Hf5CN4 in R-3m, -2.4% biaxial strain in the (0001) plane | DFT-PBEsol | strain normal to the (0001) plane: 2.043 %
TiWMoSi6 in Fmm2, No. 42 | DFT-PBEsol | formation energy: -0.5 eV per atom
ordered W0.5Mo0.5Te2, two-dimensional (2D) nanosheet | HSE03 | calculated band gap: 1.5 eV
Mn2Os5Si4 in Pbam, No. 55 | DFT-PBE | lattice constant a: 8.272 Å | lattice constant b: 9.933 Å | lattice constant c: 3.731 Å